{"compound": "bare W(110) surface", "system": "reaction [C2H5S]* + HfCl4 → Cl* + [C2H5S]HfCl3* at a full inhibitor layer of ethanethiol (bound by EtSH → C2H5S* + ½ H2; 6.1 per nm²), less one molecule per cell,, simulation cell cross-section 1.48 nm²", "method": "r²SCAN+rVV10", "partial charge of the reacting W atom at the transition state from Bader analysis [e]": 0.17, "partial charge of the reacting S atom at the transition state from Bader analysis [e]": -0.67, "partial charge of the reacting Hf atom at the transition state from Bader analysis [e]": 2.09, "partial charge of the reacting Cl atom at the transition state from Bader analysis [e]": -0.67}